Simulation summary

* pristine p(2×2)-reconstructed Si(100) with buckled dimers, surface Si atom (bonded to 3 Si, and to Si of the adsorbate; 0.3 Å below the adsorbate-free surface's top heavy atom) beside reacted trisilylamine (split into H8NSi3 (on Si) and H (on Si)), areal coverage of 0.85 per square nanometer: r2SCAN ΔSCF on r2SCAN+rVV10 geometries (remark: its lab check passed, but had no case like this; other products may be lower) BE(Si 2p3/2) relative to E_vac of the surface prior to adsorption (single-line experimental calibration) 104.42 eV, Si 2p3/2 CLS relative to the substrate component 0.18 eV, Si 2p3/2 core-level shift excluding final-state screening, relative to the same line of the substrate 0.06 eV, final-state (screening) contribution to the Si 2p3/2 binding energy shift from the substrate line 0.12 eV
* dried a-SiO2 slab with a free OH coverage of 1.4 nm⁻² and strained Si exposed at the surface, surface Si atom (bonded to 4 O, and to N of the adsorbate; 1.5 Å below the adsorbate-free surface's top heavy atom) beside intact adsorbed NEt3, areal coverage of 0.69 per square nanometer: r2SCAN ΔSCF on r2SCAN+rVV10 geometries (remark: its lab check passed, but had no case like this; one small patch, and a learned potential made the glass; the surface is metastable, as it has a lower form) BE(Si 2p3/2) relative to E_vac of the surface prior to adsorption (single-line experimental calibration) 109.04 eV, Si 2p3/2 CLS relative to the substrate component 0.23 eV, Si 2p3/2 core-level shift excluding final-state screening, relative to the same line of the substrate 0.65 eV, final-state (screening) contribution to the Si 2p3/2 binding energy shift from the substrate line -0.42 eV
* clean β-Si3N4(0001) surface, surface Si atom (bonded to 3 N, and to Cl of the adsorbate; 0.3 Å below the adsorbate-free surface's top heavy atom) beside intact adsorbed HCl, areal coverage of 0.67 per square nanometer: PBEsol ΔSCF on r2SCAN+rVV10 geometries (remark: its lab check passed, but had no case like this; the surface is metastable, as it has a lower form; at best metastable, as a reacted form is lower) BE(Si 2p3/2) relative to E_vac of the surface prior to adsorption (single-line experimental calibration) 107.22 eV, Si 2p3/2 CLS relative to the substrate component 0.49 eV
* clean Si-Co-Si trilayer-terminated CoSi2(111), surface Si atom (bonded to 3 Co and Si, and to N of the adsorbate; 0.1 Å above the adsorbate-free surface's top heavy atom) beside reacted SiH2(NEt2)2 (split into C8H21N2Si (on Co and Si) and H (on Co)), areal coverage of 0.91 per square nanometer: RPBE ΔSCF on r2SCAN+rVV10 geometries (remark: its lab check passed, but had no case like this; other products may be lower) Si 2p3/2 core-level binding energy relative to E_F (calibrated against one experimental peak) 99.57 eV, Si 2p3/2 CLS relative to the substrate component 0.07 eV
* pristine (010) facet of Pnma NiSi (smallest lattice constant b), surface Si atom (bonded to 4 Ni and Si, and to C of the adsorbate; level with the adsorbate-free surface's top heavy atom) beside intact adsorbed CF3COOH, areal coverage of 0.89 per square nanometer: PBEsol ΔSCF on r2SCAN+rVV10 geometries (remark: its lab check passed, but had no case like this; the thin slab distorts; the surface is metastable, as it has a lower form; at best metastable, as a reacted form is lower) Si 2p3/2 core-level binding energy relative to E_F (calibrated against one experimental peak) 99.51 eV, Si 2p3/2 CLS relative to the substrate component -0.26 eV